## gaseous VH(NHMe)3, name: hydridotris(methylamido)vanadium
B2GP-PLYP-D3(BJ)//ωB97X-D3(BJ) results
remark: not checked against measurements; spin-contaminated
VDE of the anion: 1.18 eV

## gaseous Cr(CO)4(NCMe), name: (acetonitrile)tetracarbonylchromium
ωB97M-V//ωB97X-D3(BJ) results
remark: not checked against measurements
VDE of the rearranged anion: 1.74 eV

## gaseous CoF(CO)3, name: tricarbonylfluorocobalt
CCSD(T)//ωB97X-D3(BJ) results
remark: not checked against measurements; spin-contaminated
VDE of the anion: 2.26 eV